Computed values

formula & symmetry & method & result \\
\hline
monoclinic C₁₄H₈Mn₂N₂O₁₀ & P2₁/c & r2SCAN+rVV10 & electron effective mass along b 2.2 mₑ; effective mass of conduction electrons along a direction inclined 18° to the reciprocal lattice vector a* 21 mₑ \\
triclinic strontium diselenite & P1̄ & r2SCAN & electron effective mass in a direction tilted 28 degrees from the a axis 2.0 mₑ; conduction-band effective mass at 4° from [101̄] 4.1 mₑ; electron effective mass at 5° from the b axis 12 mₑ \\